EuAgTeF (space group No. 129) | SevenNet-l3i5 (machine-learned potential) | C44: 17.31 GPa | Voigt-Reuss-Hill Poisson ratio ν_VRH: 0.326 | aggregate compressional wave velocity VP: 3.016 km/s | transverse sound velocity vt of the polycrystalline aggregate: 1.532 km/s | elastic Debye temperature θD: 180.4 K
BaAg2 (space group P6/mmm) | PET-OMat-S (machine-learned potential) | C44: 16.74 GPa | Voigt-Reuss-Hill Poisson ratio ν_VRH: 0.306 | aggregate compressional wave velocity VP: 2.786 km/s | transverse sound velocity vt of the polycrystalline aggregate: 1.472 km/s | elastic Debye temperature θD: 156.4 K
NiCo2Al3 (space group No. 139) | PET-OMat-S (machine-learned potential) | C44: 131.4 GPa | Voigt-Reuss-Hill Poisson ratio ν_VRH: 0.301 | aggregate compressional wave velocity VP: 6.658 km/s | transverse sound velocity vt of the polycrystalline aggregate: 3.549 km/s | elastic Debye temperature θD: 518.9 K
Sc4PdAu2Ga (space group R-3m) | MACE-MPA-0 (machine-learned potential) | C44: 30.82 GPa | Voigt-Reuss-Hill Poisson ratio ν_VRH: 0.311 | aggregate compressional wave velocity VP: 3.973 km/s | transverse sound velocity vt of the polycrystalline aggregate: 2.081 km/s | elastic Debye temperature θD: 258.5 K
KTlBiH (space group P3m1) | r2SCAN | C44: 10.32 GPa | Voigt-Reuss-Hill Poisson ratio ν_VRH: 0.254 | aggregate compressional wave velocity VP: 2.271 km/s | transverse sound velocity vt of the polycrystalline aggregate: 1.304 km/s | elastic Debye temperature θD: 138.7 K
Ti6MoFe (space group No. 139) | PET-OMat-S (machine-learned potential) | C44: 30.56 GPa | Voigt-Reuss-Hill Poisson ratio ν_VRH: 0.364 | aggregate compressional wave velocity VP: 5.469 km/s | transverse sound velocity vt of the polycrystalline aggregate: 2.525 km/s | elastic Debye temperature θD: 336.9 K
WRu2Zn (space group No. 225) | AM05 | C44: 139.1 GPa | Voigt-Reuss-Hill Poisson ratio ν_VRH: 0.316 | aggregate compressional wave velocity VP: 5.771 km/s | transverse sound velocity vt of the polycrystalline aggregate: 2.995 km/s | elastic Debye temperature θD: 417.0 K
Fr4ZnP2 (space group No. 166), lattice fixed to that of Fr4CdP2 | PET-MAD-S 1.6 (machine-learned potential) | C44: 2.81 GPa | Voigt-Reuss-Hill Poisson ratio ν_VRH: 0.376 | aggregate compressional wave velocity VP: 2.010 km/s | transverse sound velocity vt of the polycrystalline aggregate: 0.895 km/s | elastic Debye temperature θD: 84.06 K